OH-terminated amorphous SiO₂ (4.1 OH nm⁻²), band of the rock of CH3 bonded to Si (the higher in wavenumber of 2 such; 2 modes per cell) at the reacting site after the step O-H* + SiMe3(OEt) → O-SiMe2(OEt)* + CH4, 1.5 nm² supercell by r2SCAN+rVV10 (remark: such values missed their lab check in r2SCAN+rVV10; one small patch, and a learned potential made the glass; the product may have lower forms) -> harmonic wave number of the lowest-energy mode in the band 843 cm-1, highest harmonic frequency in the band 864 cm-1